Simulation summary

| crystal | symmetry | system | functional | remark | result |
|---|---|---|---|---|---|
| Sr$_{2}$LaMg$_{9}$(0001) slab | R-3m, #166 | terminated by half a plane of Mg over Sr | r²SCAN | - | γ$_{surf}$ 0.69 J m⁻² |
| zinc-blende boron nitride | - | diffusion of interstitial P, 1+ charge state | RPA+ on r²SCAN's orbitals | At the highest saddle the closed shell isn't the lowest electronic state; this method missed its lab check | E$_{mig}$ for diffusion in three dimensions 4.05 eV |
| YUSe$_{4}$ | C2/m, #12 | - | r²SCAN+rVV10 | - | E$_{hull}$ 61 meV per atom; cohesive energy per atom 5.16 eV atom⁻¹; ρ 5.95 g cm⁻³; E$_{form}$ (SOC) -1.653 eV atom⁻¹ |
| mercury(II) telluride (HgTe) | P3$_{2}$21, #154 | La substitutional on Hg, in the growth that favours it most | r²SCAN+rVV10 with HSE06 band edges | further charges may be stable | defect formation energy of the +1 charge state for E$_{F}$ at the valence band edge 0.65 eV; defect formation energy of the -1 charge state for E$_{F}$ at the valence band edge 2.46 eV |